Calculated properties

1. Ge3Si (C2), neutral Si-on-Ge antisite (site 5 of 5), 24-atom cell, Ge-rich: LAK (remark: doubtful: it includes the strain energy of another functional's geometry) energy of formation -1.11 eV
2. trigonal K3ZrNb2O9 (No. 164), neutral vacant potassium site (Va_{K}) (site 1 of 2), 30 atoms per supercell: DFT (PBEsol) near-Fermi-level density of states (DOS, window half-width ≈ 0.4 eV) 0.472 states/eV per atom